crystal & symmetry & system & theory & remark & result \\
\hline
VMoN₂ & P-6m2, #187 & (11-20) face, film thickness 8.4 Å & DFT-r2SCAN & - & mean nearest-neighbour (NN) spacing 2.032 Å; film thickness t from the outermost nuclear positions 6.841 Å; shortest interatomic distance 1.924 Å \\
Ba₅Sr₄ & I4/mmm, #139 & (100) face, film thickness 7.2 Å & DFT-r2SCAN & - & mean nearest-neighbour (NN) spacing 4.282 Å; film thickness t from the outermost nuclear positions 4.979 Å; shortest interatomic distance 4.214 Å \\
Sc₃PdAg₂ & P4/mmm, #123 & (101) face, film thickness 9.5 Å & DFT-r2SCAN & - & mean nearest-neighbour (NN) spacing 2.792 Å; film thickness t from the outermost nuclear positions 8.435 Å; shortest interatomic distance 2.645 Å \\
V2IrTe6 & C2/m & (010) surface, 4.0 Å film & DFT-PBEsol & - & mean nearest-neighbour (NN) spacing 2.531 Å; film thickness t from the outermost nuclear positions 3.112 Å; shortest interatomic distance 2.526 Å \\
Co₂Ni₂InSb & P-6m2, #187 & (11-20) face, film thickness 6.4 Å & DFT-PBEsol & not the ground state & mean nearest-neighbour (NN) spacing 2.506 Å; film thickness t from the outermost nuclear positions 4.931 Å; shortest interatomic distance 2.401 Å \\
PuCoC2 & Amm2 & (010) surface, 11.2 Å film & DFT-PBEsol & doubtful & mean nearest-neighbour (NN) spacing 1.805 Å; film thickness t from the outermost nuclear positions 10.17 Å; shortest interatomic distance 1.354 Å \\
YAgAl & P-6m2, #187 & (11-20) face, film thickness 9.1 Å & DFT-r2SCAN & - & mean nearest-neighbour (NN) spacing 2.786 Å; shortest interatomic distance 2.620 Å \\
TiPt₂ & - & thin film exposing the (010) face, approximately 8 Å thick, with Ni on the outermost Pt sites & DFT-PBEsol & - & mean nearest-neighbour (NN) spacing 2.466 Å; height difference Δz between the highest and lowest atoms 5.202 Å; separation between a replacement atom and the closest atom in the rest of the thin film 2.446 Å \\
ZnP₂ & Pna2₁, #33 & (100) face, film thickness 9.2 Å & DFT-HSE06 & - & mean nearest-neighbour (NN) spacing 2.232 Å; film thickness t from the outermost nuclear positions 7.403 Å; shortest interatomic distance 2.168 Å \\
Ti3Pt5 & P4/mmm & (110) surface, 4.7 Å film & DFT-r2SCAN & - & mean nearest-neighbour (NN) spacing 2.532 Å; film thickness t from the outermost nuclear positions 2.287 Å; shortest interatomic distance 2.488 Å \\
LaO₃ & Cmcm, #63 & (001) face, film thickness 8.3 Å & DFT-r2SCAN & - & mean nearest-neighbour (NN) spacing 1.814 Å; film thickness t from the outermost nuclear positions 6.390 Å; shortest interatomic distance 1.310 Å \\
MgZn₂ & C2/c, #15 & (001) face, film thickness 12.1 Å & DFT-r2SCAN & - & mean nearest-neighbour (NN) spacing 2.725 Å; film thickness t from the outermost nuclear positions 9.973 Å; shortest interatomic distance 2.699 Å \\